Simulation summary

compound  space group  case  functional  E$_f$ [eV]
Ti2Ag2Al  I4/mmm  neutral Ti vacancy, Ti-rich  r²SCAN  1.78
AgIn5Hf2(BO3)8  P-1  neutral O vacancy, O-rich  r²SCAN  4.62
Sn$_2$Ca$_5$  Cccm, #66  neutral Ca-site vacancy (V$_{\mathrm{Ca}}$), Ca-rich chemical potentials  r²SCAN  0.84
WCsS$_3$  C2/m, #12  neutral W-site vacancy (V$_{\mathrm{W}}$), W-rich chemical potentials  r²SCAN+rVV10  2.72
ScNb3C3  I4132  neutral C vacancy, C-rich  r²SCAN  2.23
RhNi$_2$Ti  P4/mmm, #123  neutral Ti-site vacancy (V$_{\mathrm{Ti}}$), Ti-rich chemical potentials  r²SCAN  4.15
Ca2Mg3CdP4  P-3m1  neutral Cd vacancy, Cd-rich  r²SCAN  2.56
Ca3Cd2As2Se2  Pnnm  neutral Se vacancy, Se-rich  r²SCAN  3.35
Fe2VAl  Fm-3m  neutral Fe vacancy, Fe-rich  r²SCAN  1.88
GaAuZr  P6$_3$mc, #186  neutral Ga-site vacancy (V$_{\mathrm{Ga}}$), Ga-rich chemical potentials  r²SCAN  2.69
Ag$_2$CuNa$_3$As$_2$  C2/m, #12  neutral Ag-site vacancy (V$_{\mathrm{Ag}}$), Ag-rich chemical potentials  r²SCAN  0.86
HgAg$_2$GeTe$_3$Se  Cm, #8  neutral Ag-site vacancy (V$_{\mathrm{Ag}}$), Ag-rich chemical potentials  r²SCAN+rVV10  0.16